Simulation summary

With ωB97X-D3(BJ), we obtain for gaseous Ir(SiH3)(CO)2⁻ (doublet, anion of: dicarbonyl(silyl)iridium) a ZPE correction of 1.102 eV.
With ωB97X-D3(BJ), we obtain for gaseous WO2H(OiPr) (name: hydrido(isopropoxo)dioxotungsten) a ZPE correction of 3.078 eV.
With ωB97X-D3(BJ), we obtain for gaseous FeS2⁻ (sextet, anion of: iron disulfide) a ZPE correction of 0.066 eV.
Calculations on gaseous ZnMe(hmds) (name: (bis(trimethylsilyl)amido)(methyl)zinc) with ωB97X-D3(BJ) yield a ZPE correction of 7.229 eV.
With ωB97X-D3(BJ), we obtain for gaseous Ni(NH2)⁺ (triplet, cation of: amidonickel) a ZPE correction of 0.653 eV.
With ωB97X-D3(BJ), we obtain for gaseous Lu(OH)2⁺ (singlet, cation of: dihydroxolutetium) a ZPE correction of 0.712 eV, a harmonic frequency of the softest vibrational mode of 147 1/cm and a highest ν<sub>harm</sub> of 3951 1/cm.
With ωB97X-D3(BJ), we obtain for gaseous AlHFCl⁻ (doublet, anion of: chlorofluorohydridoaluminium) a ZPE correction of 0.259 eV.
Calculations on gaseous GaH3(SMe2) (name: (dimethyl sulfide)trihydridogallium) with ωB97X-D3(BJ) yield a ZPE correction of 2.685 eV.